We ran DFT (PBEsol) on the point defect Y<sub>Mg</sub> in chalcopyrite MgSiP<sub>2</sub> (1 in 10) and found that its energy of substitution is 0.17 eV.

We ran r2SCAN meta-GGA on the point defect W<sub>Ca</sub> in powellite (CaMoO<sub>4</sub>) (1 in 4) and found that its energy of substitution is 7.67 eV.